Calculated properties

crystal  symmetry  system  method  strain energy [meV per atom]  shearing stress [GPa]
Na$_2$ZnGe  Cmcm  +1.2% shear strain between [010] and [100]  PET-MAD-S 1.6 (machine-learned potential)  0.096  0.121